Simulation summary

With r²SCAN+rVV10, we obtain for the reaction O-Sn(iPr)(NMe2)2* + H2O → O-Sn(iPr)(NMe2)(OH)* + HNMe2 (co-reactant's ligand exchange; following O-H* + Sn(iPr)(NMe2)3 → O-Sn(iPr)(NMe2)2* + HNMe2; the grafted Sn is bonded to one O and two OH of the surface) on hydroxylated β-Ga$_2$O$_3$ substrate, (010) face, OH site density 5.8 nm^-2 (terminal) and 5.8 nm^-2 (bridging) (1.37 nm² cell) (remark: the reference surface relaxed to a lower form) a q$_B$(reacting Sn, TS) of 2.07 e and a q$_B$(reacting N, TS) of -1.21 e.